{"compound": "SiCl2 adsorbed on W(110)", "method": "RPBE//rev-vdW-DF2", "remark": "the same calculation in rev-vdW-DF2 missed its lab check; some starts fell apart, so it may be short-lived", "chemisorption or physisorption energy (negative if bound) [eV]": -2.14, "E_f [HCl(g)/SiH₄(g)/H₂(g) reference] [eV]": -2.22}
{"compound": "Ti(OiPr)4 adsorbed on bare TiN(100)", "system": "associative (non-dissociative) adsorption at 0.56 nm⁻²", "method": "rev-vdW-DF2", "remark": "the same calculation in r2SCAN+rVV10 missed its lab check", "E_slab+ads − E_slab − E_ads,free [eV]": -3.71}